DFT results

Sc₄ZrZn intermetallic [P4/mmm], (110) surface, 6.8 Å film by vdW-DF-C09 (remark: doubtful: it includes the strain energy of another functional's geometry) => surface energy per unit area 1.59 J m-2
Mn5FeCo4 [P4/mmm], (110) surface, 7.9 Å film by optPBE-vdW (remark: doubtful: it includes the strain energy of another functional's geometry) => surface energy per unit area 2.83 J m-2